According to PBEsol on HSE06 geometries, the model's 3 O atoms bonded to two Hf and one Si in the amorphous SiO2 on the channel's lower face in a stack of HfO2/nitrided SiO2 on Si(001) (remark: atoms' shifts narrowly missed their lab check; one small model of the interface; includes this model's interface dipole) has a mean O 1s core-electron binding energy (CEBE) shift in the initial-state picture, relative to the mean CEBE inside the amorphous SiO₂ atop the channel of 0.41 eV, a min. initial-state O 1s CLS w.r.t. the average BE within a-SiO₂ on the upper channel face of 0.20 eV and a maximum initial-state contribution to the O 1s chemical shift with respect to the interior average of the amorphous SiO₂ on the channel's upper surface of 0.72 eV.
At the r2SCAN meta-GGA level, the 10 non-hydroxyl O atoms (those within 4 Å of the defect) at interstitial H (charge -1; as a hydroxyl; nearest metals In at 2.6 Å, Zn at 2.6 Å, In at 2.6 Å, Zn at 2.7 Å and In at 2.9 Å) in amorphous In-Zn mixed oxide with a molar In-to-Zn ratio of 1:1 (remark: not checked against measurements; a learned potential made the glass; it may ionize in a larger cell; metals trap two of the electrons, and in HSE06 such forms are almost never as stable as charge +1; without the cell's charged background, about 0.2 eV higher per unit of positive charge) shows a site-averaged initial-state O 1s CLBE shift relative to the same sites without the defect of 0.09 eV.
According to PBEsol on HSE06 geometries, the model's 42 O atoms bonded to four Hf in the orthorhombic HfO2 in a stack of orthorhombic HfO2(100) on amorphous SiO2 (remark: atoms' shifts narrowly missed their lab check; one small model of the interface) has a mean initial-state O 1s binding-energy shift (relative to the mean line inside the orthorhombic HfO2) of 0.17 eV, a lowest initial-state O 1s binding-energy shift (relative to the mean line inside the orthorhombic HfO2) of -0.30 eV and a highest initial-state O 1s binding-energy shift (relative to the mean line inside the orthorhombic HfO2) of 0.51 eV.
According to r2SCAN meta-GGA, the 18 non-hydroxyl O atoms (those within 4 Å of the defect) at an O vacancy holding two H (charge +2; as one H on metal and a hydroxyl; the missing O was bonded to 1 In, 1 Ga and 2 Zn; nearest metals Ga at 1.9 Å, Zn at 2.1 Å, Zn at 2.5 Å, In at 2.6 Å and Ga at 3.5 Å) in amorphous InGaZnO₄ cooled from the melt at 3 K/ps (remark: not checked against measurements; a learned potential made the glass; includes a lasting rearrangement of the glass; without the cell's charged background, about 0.2 eV higher per unit of positive charge) has a site-averaged initial-state O 1s CLBE shift relative to the same sites without the defect of 0.16 eV.
According to PBEsol on HSE06 geometries, the model's 63 O atoms bonded to two Ge in the amorphous GeO2 in a stack of GeO₂-covered Ge(001) (model #2) (remark: atoms' shifts narrowly missed their lab check; one small model of the interface) has an avg. initial-state O 1s CLS vs. mean BE in the a-GeO₂ interior of -0.01 eV, a minimum initial-state ΔBE(O 1s) vs. mean line in the a-GeO₂ interior of -0.44 eV and an upper end of the range of initial-state O 1s binding-energy shifts from the average line inside the a-GeO₂ of 0.25 eV.
At the r2SCAN meta-GGA level, the 10 O atoms (those within 4 Å of the defect) at an O vacancy (charge 0; the missing O was bonded to 2 In and 2 Zn; nearest metals Zn at 1.7 Å, In at 2.0 Å, In at 2.1 Å, Zn at 2.4 Å and In at 3.2 Å) in amorphous multicomponent oxide with In, Ga and Zn cations in a mole ratio of 1:1:2 (remark: not checked against measurements; a learned potential made the glass) shows a site-averaged initial-state O 1s CLBE shift relative to the same sites without the defect of -0.08 eV.
At the r2SCAN meta-GGA level, the 12 non-hydroxyl O atoms (those within 4 Å of the defect) at interstitial H (charge -1; as a hydroxyl; nearest metals In at 2.4 Å, Zn at 2.5 Å, Zn at 2.6 Å, Zn at 2.8 Å and Zn at 2.9 Å) in amorphous In-Zn mixed oxide with a molar In-to-Zn ratio of 1:3 (remark: not checked against measurements; a learned potential made the glass; it may ionize in a larger cell; metals trap two of the electrons, and in HSE06 such forms are almost never as stable as charge +1; includes a lasting rearrangement of the glass; without the cell's charged background, about 0.2 eV higher per unit of positive charge) shows a site-averaged initial-state O 1s CLBE shift relative to the same sites without the defect of -0.02 eV.
According to r2SCAN meta-GGA, the 12 O atoms (those within 4 Å of the defect) at interstitial H (charge -1; as H on metal; nearest metals In at 2.0 Å, In at 2.0 Å, In at 2.8 Å, In at 2.9 Å and In at 3.0 Å) in amorphous In-Ga-Zn oxide (In:Ga:Zn = 3:1:1) (remark: not checked against measurements; a learned potential made the glass; usually not the lowest form at this charge; includes a lasting rearrangement of the glass; without the cell's charged background, about 0.2 eV higher per unit of positive charge) has a site-averaged initial-state O 1s CLBE shift relative to the same sites without the defect of -0.10 eV.
At the r2SCAN meta-GGA level, the 12 O atoms (those within 4 Å of the defect) at an O vacancy holding one H (charge +1; as H on metal; the missing O was bonded to 2 In and 1 Ga; nearest metals Ga at 1.7 Å, In at 2.2 Å, In at 2.3 Å, Zn at 2.7 Å and Zn at 3.5 Å) in amorphous multicomponent oxide with In, Ga and Zn cations in a mole ratio of 4:2:3 (remark: not checked against measurements; a learned potential made the glass; without the cell's charged background, about 0.2 eV higher per unit of positive charge) shows a site-averaged initial-state O 1s CLBE shift relative to the same sites without the defect of 0.12 eV.
According to PBEsol on HSE06 geometries, the model's 24 O atoms bonded to two Si in the amorphous SiO2 on the channel's upper face in a stack of Hf₀.₅Zr₀.₅O₂ on Si(001) with an interfacial SiO₂ layer (remark: atoms' shifts narrowly missed their lab check; one small model of the interface) has a mean O 1s core-electron binding energy (CEBE) shift in the initial-state picture, relative to the mean CEBE inside the amorphous SiO₂ atop the channel of -0.01 eV, a min. initial-state O 1s CLS w.r.t. the average BE within a-SiO₂ on the upper channel face of -0.23 eV and a maximum initial-state contribution to the O 1s chemical shift with respect to the interior average of the amorphous SiO₂ on the channel's upper surface of 0.38 eV.
At the r2SCAN meta-GGA level, the 9 non-hydroxyl O atoms (those within 4 Å of the defect) at interstitial H (charge +1; as a hydroxyl; nearest metals In at 2.7 Å, In at 2.7 Å, In at 2.8 Å, In at 2.8 Å and In at 2.9 Å) in amorphous multicomponent oxide with In, Ga and Zn cations in a mole ratio of 10:1:1 (remark: not checked against measurements; a learned potential made the glass; without the cell's charged background, about 0.2 eV higher per unit of positive charge) shows a site-averaged initial-state O 1s CLBE shift relative to the same sites without the defect of 0.19 eV.
According to r2SCAN meta-GGA, the 12 O atoms (those within 4 Å of the defect) at an O vacancy (charge +2; the missing O was bonded to 3 Ga; nearest metals Ga at 2.1 Å, Ga at 2.1 Å, Ga at 2.3 Å, Ga at 2.7 Å and Ga at 3.1 Å) in amorphous Ga₂O₃ (a-Ga₂O₃) (remark: not checked against measurements; a learned potential made the glass; without the cell's charged background, about 0.2 eV higher per unit of positive charge) has a site-averaged initial-state O 1s CLBE shift relative to the same sites without the defect of 0.36 eV.
According to PBEsol on HSE06 geometries, the model's 13 O atoms bonded to two Al and one Ga in the amorphous Al2O3 in a stack of overlayer of Al₂O₃ on (001)-oriented GaAs terminated by gallium atoms (remark: atoms' shifts narrowly missed their lab check; one small model of the interface) has an avg. initial-state O 1s CLS vs. mean BE in the a-Al₂O₃ interior of -0.09 eV, a minimum initial-state ΔBE(O 1s) vs. mean line in the a-Al₂O₃ interior of -0.69 eV and an upper end of the range of initial-state O 1s binding-energy shifts from the average line inside the a-Al₂O₃ of 0.50 eV.
At the r2SCAN meta-GGA level, the 12 O atoms (those within 4 Å of the defect) at interstitial H (charge -1; as H on metal; nearest metals Ga at 1.6 Å, Zn at 2.4 Å, Ga at 3.0 Å, Ga at 3.2 Å and Zn at 3.3 Å) in amorphous Ga-Zn oxide (Ga:Zn = 1:1) (remark: not checked against measurements; a learned potential made the glass; usually not the lowest form at this charge; without the cell's charged background, about 0.2 eV higher per unit of positive charge) shows a site-averaged initial-state O 1s CLBE shift relative to the same sites without the defect of -0.05 eV.
According to PBEsol on HSE06 geometries, the model's 6 O atoms bonded to four Al in the amorphous Al2O3 in a stack of a-Al₂O₃/a-Si₃N₄ stack (remark: atoms' shifts narrowly missed their lab check; one small model of the interface) has an avg. initial-state O 1s CLS vs. mean BE in the a-Al₂O₃ interior of 0.26 eV, a minimum initial-state ΔBE(O 1s) vs. mean line in the a-Al₂O₃ interior of -0.33 eV and an upper end of the range of initial-state O 1s binding-energy shifts from the average line inside the a-Al₂O₃ of 0.66 eV.
According to r2SCAN meta-GGA, the 14 O atoms (those within 4 Å of the defect) at an O vacancy holding one H (charge +1; as H on metal; the missing O was bonded to 3 In and 1 Ga; nearest metals In at 2.1 Å, Ga at 2.1 Å, In at 2.4 Å, In at 2.6 Å and In at 3.3 Å) in amorphous In-Ga oxide (In:Ga = 2:1) (remark: not checked against measurements; a learned potential made the glass; without the cell's charged background, about 0.2 eV higher per unit of positive charge) has a site-averaged initial-state O 1s CLBE shift relative to the same sites without the defect of 0.07 eV.
At the r2SCAN meta-GGA level, the 10 non-hydroxyl O atoms (those within 4 Å of the defect) at interstitial H (charge -1; as a hydroxyl; nearest metals In at 2.5 Å, Zn at 2.6 Å, Ga at 2.6 Å, In at 2.6 Å and In at 3.0 Å) in amorphous In-Ga-Zn oxide (In:Ga:Zn = 2:1:1) (remark: not checked against measurements; a learned potential made the glass; it may ionize in a larger cell; metals trap two of the electrons, and in HSE06 such forms are almost never as stable as charge +1; includes a lasting rearrangement of the glass; without the cell's charged background, about 0.2 eV higher per unit of positive charge) shows a site-averaged initial-state O 1s CLBE shift relative to the same sites without the defect of -0.29 eV.
At the r2SCAN meta-GGA level, the 10 non-hydroxyl O atoms (those within 4 Å of the defect) at interstitial H (charge +1; as a hydroxyl; nearest metals In at 2.6 Å, In at 2.6 Å, In at 2.7 Å, In at 3.2 Å and In at 3.5 Å) in amorphous multicomponent oxide with In, Ga and Zn cations in a mole ratio of 4:1:1 (remark: not checked against measurements; a learned potential made the glass; the structure isn't a minimum in HSE06; without the cell's charged background, about 0.2 eV higher per unit of positive charge) shows a site-averaged initial-state O 1s CLBE shift relative to the same sites without the defect of 0.02 eV.
At the r2SCAN meta-GGA level, the 12 O atoms (those within 4 Å of the defect) at an O vacancy (charge 0; the missing O was bonded to 1 In, 2 Ga and 1 Zn; nearest metals Ga at 1.6 Å, In at 1.6 Å, Zn at 1.9 Å, Ga at 3.2 Å and Ga at 3.2 Å) in amorphous multicomponent oxide with In, Ga and Zn cations in a mole ratio of 1:2:1 (remark: not checked against measurements; a learned potential made the glass; includes a lasting rearrangement of the glass) shows a site-averaged initial-state O 1s CLBE shift relative to the same sites without the defect of -0.01 eV.
At the r2SCAN meta-GGA level, the 13 O atoms (those within 4 Å of the defect) at an O vacancy (charge +2; the missing O was bonded to 1 In and 2 Ga; nearest metals In at 1.9 Å, Ga at 2.0 Å, Ga at 2.1 Å, In at 3.3 Å and In at 3.4 Å) in amorphous In-Ga mixed oxide with a molar In-to-Ga ratio of 1:2 (remark: not checked against measurements; a learned potential made the glass; includes a lasting rearrangement of the glass; without the cell's charged background, about 0.2 eV higher per unit of positive charge) shows a site-averaged initial-state O 1s CLBE shift relative to the same sites without the defect of 0.30 eV.
At the r2SCAN meta-GGA level, the 12 non-hydroxyl O atoms (those within 4 Å of the defect) at interstitial H (charge +1; as a hydroxyl; nearest metals In at 2.6 Å, Ga at 2.6 Å, In at 2.8 Å, In at 3.1 Å and In at 3.1 Å) in amorphous multicomponent oxide with In, Ga and Zn cations in a mole ratio of 3:2:1 (remark: not checked against measurements; a learned potential made the glass; includes a lasting rearrangement of the glass; without the cell's charged background, about 0.2 eV higher per unit of positive charge) shows a site-averaged initial-state O 1s CLBE shift relative to the same sites without the defect of -0.10 eV.
At the PBEsol on r²SCAN geometries level, the model's 44 O atoms bonded to three Zr in the amorphous ZrO2 in a stack of amorphous ZrO₂ capacitor with TiN(001) electrodes and 5.2 excess O atoms per nm² (remark: atoms' shifts narrowly missed their lab check; one small model of the interface; the shift's zero is unsure by a few tenths of an eV) shows an average initial-state O 1s core-level shift relative to the mean line in amorphous ZrO₂ 3 to 5.5 Å from the metal of -0.10 eV, a minimum initial-state ΔEB(O 1s) relative to the mean EB at 3–5.5 Å from the metal in amorphous ZrO₂ of -0.50 eV and a maximum O 1s initial-state CLS with respect to the average line position 3–5.5 Å from the metal in a-ZrO₂ of 0.22 eV.
According to r2SCAN meta-GGA, the 11 non-hydroxyl O atoms (those within 4 Å of the defect) at interstitial H (charge +1; as a hydroxyl; nearest metals In at 2.6 Å, In at 2.8 Å, In at 2.9 Å, In at 3.2 Å and In at 3.3 Å) in amorphous In₂O₃ (a-In₂O₃) (remark: not checked against measurements; a learned potential made the glass; without the cell's charged background, about 0.2 eV higher per unit of positive charge) has a site-averaged initial-state O 1s CLBE shift relative to the same sites without the defect of 0.07 eV.
At the r2SCAN meta-GGA level, the 12 O atoms (those within 4 Å of the defect) at an O vacancy holding one H (charge -1; as H on metal; the missing O was bonded to 1 Ga and 2 Zn; nearest metals Ga at 1.9 Å, Zn at 2.0 Å, Zn at 2.5 Å, Zn at 3.5 Å and Zn at 3.6 Å) in amorphous multicomponent oxide with In, Ga and Zn cations in a mole ratio of 1:1:4 (remark: not checked against measurements; a learned potential made the glass; metals trap two of the electrons, and in HSE06 such forms are almost never as stable as charge +1; includes a lasting rearrangement of the glass; without the cell's charged background, about 0.2 eV higher per unit of positive charge) shows a site-averaged initial-state O 1s CLBE shift relative to the same sites without the defect of 0.13 eV.
At the r2SCAN meta-GGA level, the 12 O atoms (those within 4 Å of the defect) at interstitial H (charge -1; as H on metal; nearest metals Ga at 1.7 Å, In at 2.0 Å, Ga at 3.3 Å, In at 3.3 Å and In at 3.4 Å) in amorphous In-Ga oxide (In:Ga = 1:1) (remark: not checked against measurements; a learned potential made the glass; usually not the lowest form at this charge; without the cell's charged background, about 0.2 eV higher per unit of positive charge) shows a site-averaged initial-state O 1s CLBE shift relative to the same sites without the defect of -0.24 eV.
At the r2SCAN meta-GGA level, the 12 O atoms (those within 4 Å of the defect) at an O vacancy holding one H (charge +1; as H on metal; the missing O was bonded to 2 In, 1 Ga and 1 Zn; nearest metals Ga at 1.7 Å, In at 2.1 Å, In at 2.6 Å, Zn at 2.6 Å and Ga at 3.7 Å) in amorphous multicomponent oxide with In, Ga and Zn cations in a mole ratio of 1:3:2 (remark: not checked against measurements; a learned potential made the glass; without the cell's charged background, about 0.2 eV higher per unit of positive charge) shows a site-averaged initial-state O 1s CLBE shift relative to the same sites without the defect of 0.13 eV.
At the r2SCAN meta-GGA level, the 12 non-hydroxyl O atoms (those within 4 Å of the defect) at interstitial H (charge +1; as a hydroxyl; nearest metals Zn at 2.5 Å, In at 2.5 Å, In at 2.7 Å, In at 2.7 Å and In at 2.8 Å) in amorphous In-Zn mixed oxide with a molar In-to-Zn ratio of 1:2 (remark: not checked against measurements; a learned potential made the glass; without the cell's charged background, about 0.2 eV higher per unit of positive charge) shows a site-averaged initial-state O 1s CLBE shift relative to the same sites without the defect of 0.12 eV.
According to PBEsol on r²SCAN geometries, the model's 51 O atoms bonded to three Hf in the amorphous HfO2 in a stack of amorphous HfO2 between TaN(001) electrodes (remark: atoms' shifts narrowly missed their lab check; one small model of the interface; the shift's zero is unsure by a few tenths of an eV) has an average initial-state O 1s core-level shift relative to the mean line in amorphous HfO₂ 3 to 5.5 Å from the metal of -0.12 eV, a minimum initial-state ΔEB(O 1s) relative to the mean EB at 3–5.5 Å from the metal in amorphous HfO₂ of -0.61 eV and a maximum O 1s initial-state CLS with respect to the average line position 3–5.5 Å from the metal in a-HfO₂ of 0.33 eV.
According to PBEsol on HSE06 geometries, the model's 4 O atoms bonded to two Hf and two Zn in the amorphous HfO2 in a stack of a-HfO₂/a-InGaZn₄O₇ stack (remark: atoms' shifts narrowly missed their lab check; one small model of the interface; includes this model's interface dipole) has an avg. initial-state O 1s CLS vs. mean BE in the a-InGaZn₄O₇ interior of -0.53 eV, a minimum initial-state ΔBE(O 1s) vs. mean line in the a-InGaZn₄O₇ interior of -0.70 eV and an upper end of the range of initial-state O 1s binding-energy shifts from the average line inside the a-InGaZn₄O₇ of -0.29 eV.
According to r2SCAN meta-GGA, the 15 O atoms (those within 4 Å of the defect) at an O vacancy holding two H (charge 0; as two H on metals; the missing O was bonded to 3 Ga; nearest metals Ga at 2.0 Å, Ga at 2.0 Å, Ga at 2.5 Å, Ga at 3.2 Å and Ga at 3.6 Å) in amorphous In-Ga oxide (In:Ga = 1:5) (remark: not checked against measurements; a learned potential made the glass) has a site-averaged initial-state O 1s CLBE shift relative to the same sites without the defect of -0.09 eV.
At the r2SCAN meta-GGA level, the 13 non-hydroxyl O atoms (those within 4 Å of the defect) at interstitial H (charge +1; as a hydroxyl; nearest metals Zn at 2.3 Å, Ga at 2.4 Å, Zn at 2.7 Å, In at 2.8 Å and Ga at 2.9 Å) in amorphous In-Ga-Zn oxide (In:Ga:Zn = 3:1:2) (remark: not checked against measurements; a learned potential made the glass; without the cell's charged background, about 0.2 eV higher per unit of positive charge) shows a site-averaged initial-state O 1s CLBE shift relative to the same sites without the defect of 0.13 eV.
At the r2SCAN meta-GGA level, the 12 O atoms (those within 4 Å of the defect) at an O vacancy (charge 0; the missing O was bonded to 2 In and 1 Zn; nearest metals Zn at 1.7 Å, In at 1.9 Å, In at 2.1 Å, In at 3.3 Å and Zn at 3.5 Å) in amorphous multicomponent oxide with In, Ga and Zn cations in a mole ratio of 2:1:3 (remark: not checked against measurements; a learned potential made the glass; it may ionize in a larger cell) shows a site-averaged initial-state O 1s CLBE shift relative to the same sites without the defect of 0.11 eV.